PBE0-D3(BJ)//ωB97X-D3(BJ) gives the gas-phase ion-pair formation e⁻ + TaF5(NH3) → TaF4(NH3)⁺ + F⁻ + e⁻ (remark: not checked against measurements) a thermochemical threshold energy at 0 K of 9.37 eV.